DFT results

La$_2$NTe (space group #129)
functional: r²SCAN+rVV10
nearest neighbours (La–N): 2.26 Å
nearest neighbours (La–Te): 3.36 Å

SnLaB$_{12}$ (space group #225)
functional: r2SCAN
nearest neighbours (B–B): 1.68 Å
nearest neighbours (La–B): 3.07 Å
nearest neighbours (Sn–B): 3.07 Å